Crystal & Functional & Work of interfacial separation [J m⁻²] & Smallest cross-interface atomic separation [Å] & Work function difference (film minus the substrate) [eV] \\
\hline
Ca(110) on top of V3S(100), coincidence cell 2 & r2SCAN+rVV10 & 2.00 & 2.77 & -0.638 \\